Computed values

* O vacancy with 2 N in place of 2 O beside it near the interface of monoclinic HfO2(001) on amorphous SiO2, defect depth 0.7 Å from interface 1, host m-HfO₂: r2SCAN (remark: one site in one model; a metastable level in HSE06; involves a charge at which two N have bonded as N2 or its anion; the defect moves or rebonds away from this site; a nearby site is lower; a lower state of another sort isn't counted; the same calculation in HSE06 missed its lab check) +4/+3 transition energy with respect to the valence-band top of monoclinic HfO₂ 0.63 eV
* elemental bismuth (Bi) (space group R3̄m), (101̄1) surface, A7 structure, 18.7 Å slab, with a stepped cut in a cell of 9.06 × 9.80 Å at 62°: r2SCAN (remark: may depend on the slab's thickness) vacuum work function (the lower of its 2 distinct values) 4.00 eV, vacuum work function (the higher of its 2 distinct values) 4.06 eV
* NH₃-covered Al-terminated NiAl(100), supercell area of 1.0 nm²: rev-vdW-DF2 work function at a coverage of 4.0 per nm² 2.56 eV, layer-averaged Bader charge of the adsorbates at a surface density of 4.0 nm⁻² -0.19 e, work function at a coverage of 5.0 per nm² 2.46 eV, layer-averaged Bader charge of the adsorbates at a surface density of 5.0 nm⁻² -0.22 e, work function at a coverage of 6.0 per nm² 2.38 eV, layer-averaged Bader charge of the adsorbates at a surface density of 6.0 nm⁻² -0.25 e
* organosilica glass (SiCOH) with equimolar CH3 and Si (model composition Si₂₂C₂₂O₃₃H₆₆), reaction Si-O + CH3OH → Si-OCH3 + H-O of one molecule with one Si-O bond, single typical site: bond length 1.62 Å, Si under attack with 3 O and 1 C neighbors, departing O with 2 Si neighbors and a bond angle of 132°: PBE0-D3(BJ) on r²SCAN+rVV10 geometries (remark: the glass is a bond-switching model) computed zone-center band gap of the bare supercell before adding the molecule 7.66 eV, computed cell bandgap at the Γ point with the molecule adjacent, prior to reaction 7.62 eV, computed Γ-point band gap of the cell at the transition state 7.54 eV, computed cell bandgap at the Γ point after the reaction 7.74 eV